First-principles data

Calculations on Cs2NaBi (P63/mmc, no. 194) with PET-MAD-S 1.6 (machine-learned potential) yield a volume per atom of 48 Å³ per atom.